DFT results

crystal; symmetry; system; method; remark; interstitial Cl–vacancy binding energy without zero-point correction (positive = attractive) [eV]; Cl–vacancy binding energy (relative to interstitial Cl, positive for attraction, with r2SCAN ZPE correction) [eV]
Ni3Si; Pm-3m; Cl trapped at a vacancy of Ni, Cl next to 4 Ni and 4 Si; r²SCAN+rVV10 on rescaled r²SCAN geometries; "not checked against measurements; the small cell strains the interstitial, raising its energy"; 4.31; 4.32
TiSi2; Cmcm; Cl trapped at a vacancy of Si, the lowest of the inequivalent Si sites, Cl next to 4 Ti and 8 Si; r²SCAN+rVV10 on rescaled r²SCAN geometries; "not checked against measurements; includes the vacancy's move to another kind of site"; 4.52; 4.56
HfC; Fm-3m; Cl trapped at a vacancy of Hf, Cl next to 5 Hf and 5 C, host C displaced off the lattice sites; r²SCAN+rVV10 on rescaled r²SCAN geometries; "not checked against measurements; the lone vacancy reconstructs, with host C displaced off the lattice sites"; 6.57; 6.58